Computed values

Q: What does r2SCAN give for hexagonal Th$_{2}$MnSi$_{3}$ (P6/mmm)?
A: The max. atomic moment is 2.92 μB, the saturation magnetisation μ_0M_s is 0.24 T, the absolute DOS spin polarization at E$_{F}$ is 9 % and the energy of the lowest non-ferromagnetic order relative to the ferromagnetic state is 0.0 meV per magnetic atom.

Task: estimate the HSE06 result for tetragonal CsAuC$_{2}$ (P4$_{2}$/mmc).
Answer: net magnetic moment μ 0.0 μ_B/atom

Q: What does r2SCAN give for tetragonal CoMn$_{2}$O$_{6}$ (P4$_{2}$/mnm)?
A: The net magnetic moment μ is 0.0 μ_B/atom.

Q: What does an optimally tuned hybrid (PBE-based) give for chalcopyrite CuAlS$_{2}$?
A: The optimally tuned short-range exact-exchange fraction is 25.7 % and the spread of the Wannier function used for tuning is 3.43 Å².